Computed values

La$_{2}$AcAu$_{3}$Sb$_{4}$ (space group I$\bar{4}$2d) / r2SCAN+rVV10 / volume: 26.8 Å³ per atom
Sr$_{2}$NiH$_{4}$ (space group Pnma) / DD-r2SCANH with spin-orbit coupling / theoretical band gap: 2.53 eV